Crystal, Symmetry, Theory, Mixing enthalpy with respect to Pmma LaZn2In and Pmma LaZn2Ga [meV per atom]
La2Zn4InGa, "Pmm2, No. 25", SevenNet-0 (machine-learned potential), 5.120